First-principles data

| Compound | Symmetry | Theory | Remark | Result |
|---|---|---|---|---|
| Zn0.375Cd0.625Se/Hg0.25Zn0.375Cd0.1875Mg0.1875Se on InP(001) | - | HSE06 with spin–orbit coupling | - | band offset CBM(Hg$_{0.25}$Zn$_{0.375}$Cd$_{0.1875}$Mg$_{0.1875}$Se) − CBM(Zn$_{0.375}$Cd$_{0.625}$Se) -0.0987 eV; band offset VBM(Zn$_{0.375}$Cd$_{0.625}$Se) − VBM(Hg$_{0.25}$Zn$_{0.375}$Cd$_{0.1875}$Mg$_{0.1875}$Se) -0.0455 eV; calculated energy gap of Zn$_{0.375}$Cd$_{0.625}$Se 1.62 eV; calculated energy gap of Hg$_{0.25}$Zn$_{0.375}$Cd$_{0.1875}$Mg$_{0.1875}$Se 1.47 eV |
| amorphous Si0.8B0.2O1.9 on GaN | - | r²SCAN with hybrid band edges | a learned potential made the glass | band offset VBM(GaN) − VBM(Si$_{0.8}$B$_{0.2}$O$_{1.9}$) 2.76 eV |
| Fm-3m Pd(100) on I4/mmm Ba2HfS4(001) | - | r²SCAN+rVV10 with HSE06 band edges | this method failed a lab check: a barrier's change between two metals on one substrate | n-type barrier height -0.162 eV; p-type barrier height 1.78 eV |
| monolayer PtS2 on TiN(110) | - | r²SCAN+rVV10 | the sheet didn't stay whole | work of adhesion W$_{adh}$ for rigid separation 2.05 J/m²; interlayer distance 2.18 angstrom; contact work function 3.07 eV; shift of the vacuum level caused by the 2D overlayer 2.15 eV |
| Cu$_{4}$Al | P2$_{1}$3 | r2SCAN | - | mass density 7.66 g/cm³; E$_{hull}$ (compound itself excluded from the hull) 39 meV per atom; cohesive energy 3.96 eV per atom; Fermi-level density of states 0.26 per eV per atom |
| AgTcO$_{4}$(101) (I4$_{1}$/a)/Li$_{2}$ZrF$_{6}$(10$\bar{1}$0) (P$\bar{3}$1m) | - | r²SCAN+rVV10 with HSE06 band edges | - | band offset VBM(AgTcO$_{4}$) − VBM(Li$_{2}$ZrF$_{6}$) 3.41 eV; band offset CBM(AgTcO$_{4}$) − CBM(Li$_{2}$ZrF$_{6}$) -3.06 eV |
| Im-3m W(110) on Cc Cu2SiSe3(010), fit 2 | - | r²SCAN+rVV10 with HSE06 band edges | this method failed a lab check: a barrier's change between two metals on one substrate | n-type barrier height 0.450 eV; p-type barrier height 0.963 eV |
| Li(110) (Im$\bar{3}$m)/IrO$_{2}$(110) (P4$_{2}$/mnm) stack, fit 2 | - | r²SCAN+rVV10 | - | separation work 3.65 J/m²; closest atomic contact across the interface 1.80 angstrom; work function of Li minus that of IrO$_{2}$ -2.71 eV |
| C2/m TaSb2(001) on Pna21 MgGeN2(010) | - | r²SCAN+rVV10 | this method failed a lab check: work of separation | separation work 2.58 J/m² |
| CuGaO$_{2}$(01$\bar{1}$2) (R$\bar{3}$m)/CdS(110) (F$\bar{4}$3m) stack, fit 2 | - | r²SCAN+rVV10 | - | separation work 0.545 J/m²; closest atomic contact across the interface 2.32 angstrom; dipole potential step across the interface -0.0570 eV |
| BaSiO$_{3}$(001) (P2$_{1}$2$_{1}$2$_{1}$)/Ga$_{2}$O$_{3}$(100) (C2/m) stack | - | r²SCAN+rVV10 | - | separation work 1.08 J/m²; closest atomic contact across the interface 1.93 angstrom; dipole potential step across the interface -1.85 eV |
| In(101) (I4/mmm)/Bi$_{2}$O$_{2}$Se(112) (I4/mmm) stack | - | r²SCAN+rVV10 | this method failed a lab check: work of separation | separation work 0.785 J/m² |
| Mg2ZnO3 | P-3m1 | r2SCAN | - | bulk modulus K 175 GPa |
| WSi$_{2}$(001) (I4/mmm)/LiF(100) (Fm$\bar{3}$m) Schottky contact | - | r²SCAN+rVV10 with HSE06 band edges | this method failed a lab check: a barrier's change between two metals on one substrate | n-type barrier height 5.25 eV; p-type barrier height 6.60 eV |
| I41/amd Sn(110) on P-6m2 WN(10-10), fit 4 | - | r²SCAN+rVV10 | - | separation work 0.785 J/m²; closest atomic contact across the interface 2.38 angstrom; work function of Sn minus that of WN -0.464 eV |
| Sc$_{6}$Os$_{7}$Al$_{16}$ | Fm$\bar{3}$m | r2SCAN | - | shear modulus μ 86 GPa; Young's modulus of elasticity 216 GPa |
| monolayer α-In2Se3 (octahedral In down) on Au(111) | - | r²SCAN+rVV10 | - | work of adhesion W$_{adh}$ for rigid separation 0.713 J/m²; interlayer distance 2.59 angstrom; contact work function 5.18 eV; shift of the vacuum level caused by the 2D overlayer -1.29 eV |
| WTe2 on phosphorene | - | r²SCAN+rVV10 with HSE06 band edges | - | band offset CBM(WTe$_{2}$) − CBM(phosphorene) 0.158 eV |
| Pbam Y4C5(010) on F-43m InP(110) | - | r²SCAN+rVV10 with HSE06 band edges | this method failed a lab check: a barrier's change between two metals on one substrate | n-type barrier height 0.306 eV; p-type barrier height 1.08 eV |
| Cmcm ZrSi(010) on R-3m Bi(01-12), fit 4 | - | r²SCAN+rVV10 | - | separation work 0.930 J/m²; closest atomic contact across the interface 2.76 angstrom; work function of ZrSi minus that of Bi 0.483 eV |
| ScZr2In | I4/mmm | r2SCAN | - | mass of Al taken up in step 1 relative to initial sample mass 1.6 % |
| Mg on InP(110) | - | r2SCAN | - | interface energy per unit area -0.492 J/m² |
| La–CdZnTe$_{2}$(110) interface | - | r2SCAN | - | interface energy per unit area -3.42 J/m² |
| Tl$_{2}$O(0001) (R$\bar{3}$m)/CsBr(110) (Pm$\bar{3}$m) stack | - | r²SCAN+rVV10 | - | separation work 0.268 J/m²; closest atomic contact across the interface 3.84 angstrom; dipole potential step across the interface 0.368 eV |
| Pcca BiGaO3(001) on P-4m2 InGaP2(112) [zincblende (110)] | - | r²SCAN+rVV10 | - | separation work 1.05 J/m²; closest atomic contact across the interface 1.92 angstrom; dipole potential step across the interface -0.460 eV |
| RbF(100) (Fm$\bar{3}$m)/NaLuS$_{2}$(10$\bar{1}$4) (R$\bar{3}$m) stack | - | r²SCAN+rVV10 | - | separation work 0.750 J/m²; closest atomic contact across the interface 2.19 angstrom; dipole potential step across the interface -3.16 eV |
| YSF(0001) (P6$_{3}$/mmc)/Si(110) (Fd$\bar{3}$m), fit 2 | - | r²SCAN+rVV10 with HSE06 band edges | - | band offset VBM(YSF) − VBM(Si) -2.47 eV; band offset CBM(YSF) − CBM(Si) -0.0517 eV |
| Aem2 Bi2TeO5(100) on P-4m2 Ga2AsP(112) [zincblende (110)], fit 2 | - | r²SCAN+rVV10 with HSE06 band edges | - | band offset VBM(Bi$_{2}$TeO$_{5}$) − VBM(Ga$_{2}$AsP) -1.90 eV; band offset CBM(Bi$_{2}$TeO$_{5}$) − CBM(Ga$_{2}$AsP) -0.569 eV |
| CuGe$_{2}$As$_{3}$(1 3 $\bar{1}$) surface | Cc | r²SCAN+rVV10 | - | surface energy per unit area 0.85 J/m² |
| YH$_{2}$(111) (Fm$\bar{3}$m)/SnS(100) (Pnma) Schottky contact | - | r²SCAN+rVV10 with HSE06 band edges | this method failed a lab check: a barrier's change between two metals on one substrate | n-type barrier height -0.0621 eV; p-type barrier height 1.29 eV |
| LaBi(100) (Fm$\bar{3}$m)/LuN(100) (Fm$\bar{3}$m) stack | - | r²SCAN+rVV10 | this method failed a lab check: work of separation | separation work 0.964 J/m² |
| VNi$_{3}$(101) (I4/mmm)/MoS$_{2}$(0001) (P6$_{3}$/mmc) stack | - | r²SCAN+rVV10 | - | closest atomic contact across the interface 2.04 angstrom; dipole potential step across the interface -0.141 eV |